{"compound": "a-InGaZnO₄ (cooled at 270 K/ps) with interstitial H", "system": "sample #3 (168 atoms), Fermi level at the CBM, relative to ½H₂", "method": "HSE06 (relaxed in HSE06)", "remark": "a learned potential made the glass; not checked against measurements", "formation energy at the most stable site (charge +1) [eV]": -1.37, "formation energy at the most stable site (charge -1, counting only the hydride at -1) [eV]": 0.62}